DFT results

rhombohedral MnHfO3 [R-3] by r²SCAN+U → total magnetic moment per atom 0.0 μB/atom
TaAgAl [P21/m] by r2SCAN → Vzz at the Ta nucleus 18.3 ×10²¹ V/m², η of the EFG at Ta 0.74, unsigned quadrupole coupling constant (QCC) of Ta 1401 MHz, maximum tantalum nuclear quadrupole resonance (NQR) frequency 283 MHz, Vzz at the Ag nucleus -2.13 ×10²¹ V/m², η of the EFG at Ag 0.37
FrCmPo2 [R-3m] by r²SCAN+rVV10 → electron band mass 0.56 m_0
C12H20Cl2ORuS [P-1] by r²SCAN+rVV10 → hole mass 13° off [011] 6.4 m_0, mh* (4° from a) 18 m_0
Ni4B2S6O25 [P-3] by r²SCAN+U → elastic stiffness C11 132 GPa, elastic stiffness C12 16.4 GPa, elastic stiffness C13 48.1 GPa, elastic stiffness C33 139 GPa, elastic stiffness C44 47.9 GPa, elastic stiffness C14 1.7 GPa
tetragonal Cu2MnGaS4 [I-42m] by r2SCAN → d(log moment)/d(log volume) 0.59, bulk modulus 78.1 GPa
monoclinic Ca2RhSb2 [C2/m] by r²SCAN+rVV10 → lightness in the CIE L*a*b* color space 69, redness (a*) -4, b* coordinate in CIELAB colour space 2, chroma in the CIE L*a*b* colour space 5
Ca2LuSe3 [P-3m1] by r2SCAN → formation energy from the elements -2.1 eV per atom